DFT results

At the DFT (r2SCAN) level, HfNbOsB [Amm2] shows a mean atomic volume of 14 Å^3/atom.